formula  space group  theory  electronic density of states near the Fermi level (within about 0.2 eV) [states/eV per atom]
Ru2PtAgAl6  Amm2, orthorhombic  HISS  0.106